Simulation summary

Compound; Symmetry; Functional; Remark; Magnetic moment per atom [μB/atom]
KLuMnSe3; Cmcm; r2SCAN+rVV10; -; 0.00
V₂NaF₅; Imm2, no. 44; r2SCAN+U; -; 0.75
Fr2LiIr(CN)6; Fm-3m; r2SCAN+rVV10; -; 0.00
MgMnO₅P; C2/c, no. 15; r2SCAN meta-GGA; -; 0.00
Os₃CeB₂; P6/mmm, no. 191; GGA-PBE; -; 0.00
CsAgSe; P4/nmm; r2SCAN meta-GGA; -; 0.00
Al₂Mn₃Si₄; C2, no. 5; r2SCAN meta-GGA; the magnetic order is undecided; 0.11
Hg₄O₂BrF; Cc, no. 9; r2SCAN+rVV10; -; 0.00
TlKCl₂; P4/mmm, no. 123; r2SCAN+rVV10; -; 0.00
Rb4K2Kr3Te3; I4/mmm; r2SCAN meta-GGA; -; 0.00
Ba3Fe2O6; Cm; r2SCAN meta-GGA; -; 0.00
UAl4; Imma; GGA-PBE; -; 0.00
SnNi₂Ce₂; Immm, no. 71; r2SCAN meta-GGA; -; 0.40
Mg2FeRh5B2; P4/mbm; r2SCAN meta-GGA; the magnetic order is undecided; 0.00
Ti₂Be₂N₃; R-3m, no. 166; r2SCAN meta-GGA; -; 0.00
CsRbO; R-3m; rev-vdW-DF2; -; 0.00
AlZnGd₃; P4₂nm, no. 102; GGA-PBE; -; 4.68
MgScB; P-3m1, no. 164; r2SCAN meta-GGA; -; 0.00
CsPbCl3; Fddd; r2SCAN+rVV10; -; 0.00
BePt₂PdCa₂; P2₁/m, no. 11; r2SCAN meta-GGA; -; 0.00
Ti₂Sc₂NaO₄; P-3m1, no. 164; r2SCAN meta-GGA; the magnetic order is undecided; 0.05
Zn₄La; Cmcm, no. 63; r2SCAN meta-GGA; -; 0.00
SrTiTeO6; P312; r2SCANh; -; 0.00
Co₃LuB₂; P6/mmm, no. 191; GGA-PBE; -; 0.00
Cs4SrMnTe4; I222; GGA-PBE; -; 0.00
GaInMg₂O₅; P6₃mc, no. 186; r2SCAN meta-GGA; -; 0.00
copper metasilicate; Pmma, no. 51; r2SCAN+rVV10; -; 0.00
VNaO₂F₂; I4₁md, no. 109; r2SCAN+rVV10; -; 0.00
strontium nickelate; R-3m, no. 166; r2SCAN meta-GGA; -; 0.00
AlCs₃Cl₆; Fm-3m, no. 225; r2SCAN+rVV10; -; 0.00
SrBiRuO6; P-31m; r2SCAN meta-GGA; -; 0.00
Rh₃SrLi₂; P6/mmm, no. 191; r2SCAN meta-GGA; -; 0.00